DFT results

1. MnPt$_9$Al$_2$ in No. 123: r²SCAN DOS at E$_F$ with SOC 0.78 per eV per atom, cohesive energy including spin-orbit coupling 5.35 eV per atom
2. SrCaAuSn in No. 216: r²SCAN DOS at E$_F$ with SOC 0.57 per eV per atom
3. Ca$_7$Pt$_2$Au$_2$ in No. 44: r²SCAN DOS at E$_F$ with SOC 0.44 per eV per atom
4. V$_2$IrPd in No. 123: r²SCAN DOS at E$_F$ with SOC 0.83 per eV per atom
5. K$_6$Na$_{15}$Tl$_{18}$H in No. 200: r²SCAN DOS at E$_F$ with SOC 0.06 per eV per atom
6. V$_4$C$_2$SbS in No. 187: r²SCAN DOS at E$_F$ with SOC 0.60 per eV per atom
7. Ir$_3$Te$_4$Se$_2$ in No. 12: r²SCAN DOS at E$_F$ with SOC 0.41 per eV per atom
8. Rh6In3Sn2B2 in P-62m: r²SCAN DOS at E$_F$ with SOC 0.28 per eV per atom
9. Ba$_2$RhCuSb$_2$ in No. 187: r²SCAN+rVV10 DOS at E$_F$ with SOC 0.74 per eV per atom
10. body-centered cubic Au: r²SCAN DOS at E$_F$ with SOC 0.28 per eV per atom
11. TiFe$_2$Ir in No. 216: r²SCAN DOS at E$_F$ with SOC 0.37 per eV per atom, cohesive energy including spin-orbit coupling 5.49 eV per atom
12. Ca$_2$Sc$_3$Sn$_4$ in No. 14: r²SCAN DOS at E$_F$ with SOC 0.27 per eV per atom
13. LaNiPdSn2 in P4/nmm: r²SCAN DOS at E$_F$ with SOC 0.56 per eV per atom
14. La2PbSb in Cmcm: r²SCAN+rVV10 DOS at E$_F$ with SOC 0.54 per eV per atom
15. EuPd$_2$Pt$_3$ in No. 191: r²SCAN DOS at E$_F$ with SOC 1.43 per eV per atom
16. YbNiIn$_4$ in No. 63: r²SCAN DOS at E$_F$ with SOC 0.73 per eV per atom